Computed values

Crystal  Symmetry  Case  Theory  Result
Mg3Cd3Se2Te4  P3m1  +1% biaxial strain in the (0001) plane, other dimensions held  DFT (r2SCAN)  energy relative to the unstrained cell 1.890 meV/atom; mean in-plane stress, positive in tension 0.924 GPa
wurtzite ZnTe  P63mc  +3.38% shear strain between [0001] and [1-100]  DFT-PBEsol  energy relative to the unstrained cell 1.926 meV/atom; shear stress 0.654 GPa
In5Al2As4P3  R3m  +4.5% shear strain between [1-100] and [0001]  DFT-PBEsol  energy relative to the unstrained cell 4.542 meV/atom; shear stress 1.285 GPa
Ba3Sn2O7  Cmmm  +2% biaxial strain in the (001) plane, other dimensions held  MACE-MPA-0+D3(BJ) (machine-learned potential)  energy relative to the unstrained cell 6.029 meV/atom; mean in-plane stress, positive in tension 2.755 GPa